compound & space group & system & theory & remark & result \\
\hline
CoTi$_{3}$ & #44 & - & SevenNet-0 (machine-learned potential) & doubtful: it relaxed to a cell whose proportions differ from the given one's by over 8% & cell volume per atom 15.2 A^3/atom \\
half-Heusler PtTmSb & - & - & PBEsol+U+SOC & - & calculated VBM–CBM gap 0.00 eV \\
IrRu$_{2}$O$_{6}$ & - & film, in (0001) orientation,, around 8 Å thick, {111} surface in the parent cubic setting, substitutional Se on the outermost O sites & rVV10 & - & D(E) averaged from about 0.2 eV below to about 0.2 eV above E$_{F}$ 0.511 states/eV per atom; spin polarisation in the vicinity of the Fermi level -70.46 %; largest on-site spin moment 1.228 μ_B \\
TiSe2 & R-3m & sheet, 1 layer & rVV10 & - & ΔE$_{f}$ -0.98 eV per atom \\